Task: estimate the DFT-LDA result for VPtSe4 (P2/m, #10) (remark: doubtful: it includes the strain energy of another functional's geometry).
Answer: energy of formation -0.44 eV/atom

Task: estimate the GGA-PBEsol result for Sr2PdO3 (Immm) (-1% uniaxial strain along [001]).
Answer: lowest optical phonon at the zone centre (negative if imaginary) -122.5 cm⁻¹